Computed values

DD-PBE0 on HSE06 geometries gives a vacancy on the aluminum sublattice (V_Al) in theta-aluminum(III) oxide [C2/m] (charge -2, spin 1/2, on the Al site with 4 O at a mean 1.77 Å, about Cs symmetry, nucleus: Al with 4 O at 1.73 to 1.77 Å, 3.18 Å from the atom with the most spin) (remark: the isotropic part lacks core polarization) an a_iso(²⁷Al) of -0.47 MHz and a b(²⁷Al) = (A∥ − A_iso)/2 of 0.61 MHz. HSE06 predicts that an aluminum–nitrogen divacancy (V_Al–V_N) in wurtzite aluminium nitride [P63mc] (charge +3, spin 3/2, about Cs symmetry, nucleus: Al with 4 N at 1.87 to 1.90 Å, 1.9 Å from the atom with the most spin, mean of 2 alike) (remark: a state with opposed spins is lower; the ground state is unsure; the isotropic part lacks core polarization) has an a_iso(²⁷Al) of -8.79 MHz and a b(²⁷Al) = (A∥ − A_iso)/2 of 0.52 MHz.